Simulation summary

With r2SCAN, we obtain for silver copper sulfide (Ag₃CuS₂) (P1) a formation energy of -0.13 eV/atom. With r2SCAN with spin–orbit coupling, we obtain for Ba₂FN (P-3m1) a valence spin splitting of 0.00 meV, a valence spin splitting coefficient α of 0.00 eV Å, a conduction spin splitting of 0.00 meV and a conduction spin splitting coefficient α of 0.00 eV Å. Calculations on the La-In-Ga compound La₃In₂Ga (P-3m1) with r2SCAN yield a field gradient Vzz (In) of -1.42 ×10²¹ V/m², a field gradient's asymmetry (In) of 0.00, a quadrupole coupling size (In) of 26.5 MHz, a highest NQR line (In) of 4.42 MHz, a field gradient Vzz (Ga) of 1.76 ×10²¹ V/m² and a field gradient's asymmetry (Ga) of 0.00. Calculations on the Y-Mg-Zn compound YMg₈Zn₄ (I4/mmm) with r2SCAN yield a colour CIELAB (L*) of 90, a colour CIELAB (a*) of 0.00, a colour CIELAB (b*) of 0.00 and a colour CIELAB (C*) of 0.00. With HSE06, we obtain for Ag₃GeP₇ (P2₁/m) a calculated least direct gap of 0.84 eV and a calculated band gap with spin-orbit coupling of 0.77 eV. Calculations on Zn2InGa8 (Cm) with r2SCAN yield a volume of 18.9 Å³/atom. Calculations on SrCu4Sb2 (R-3m) with r2SCAN yield a reflectance (450 nm) of 46 %, a reflectance (550 nm) of 48 %, a reflectance (633 nm) of 46 % and a reflectance (650 nm) of 46 %. With r2SCAN+rVV10, we obtain for AsTe₅Zr₄ (C2/m) a resistivity times mean free path along worst axis of 137 ×10⁻¹⁶ Ω m². Calculations on cubic Laves phase Ir₂Np with r2SCAN yield a field gradient Vzz (Np) of 0.00 ×10²¹ V/m². Calculations on ordered Hf₀.₇₅Zr₀.₂₅O₂ (P1) with r2SCAN yield a r2SCAN gap without the coupling of 4.65 eV. Calculations on Sc2Fe2Si2C (C2/m) with r2SCAN (remark: metallic, and in good metals electrons carry most of the heat) yield a bulk over shear modulus of 1.69, a longitudinal sound speed of 7.60 km/s, a transverse sound speed of 4.37 km/s, a mean sound speed of 4.85 km/s, a Debye temperature of 605 K and a minimum lattice thermal conductivity of 1.6 W/(m K). Calculations on Y2PtSi3 (Fmmm) with r2SCAN yield a nearest neighbours (Si–Si) of 2.33 Å, a nearest neighbours (Pt–Si) of 2.34 Å, a nearest neighbours (Y–Si) of 3.09 Å and a nearest neighbours (Y–Pt) of 3.11 Å.